Calculated properties

compound & symmetry & system & functional & result \\
\hline
SbSeCl & P2$_{1}$/m & neutral antisite Se on the Cl sublattice (Se$_{\mathrm{Cl}}$), simulation box of 24 atoms & rev-vdW-DF2 & computed widest gap in the density of states around E$_{F}$ 0.742 eV; computed ε(lowest unoccupied) − ε(highest occupied) 0.000 eV \\
Ti$_{2}$ScN$_{3}$ & Immm & - & PBEsol & atomic volume 9.8 Å³ per atom \\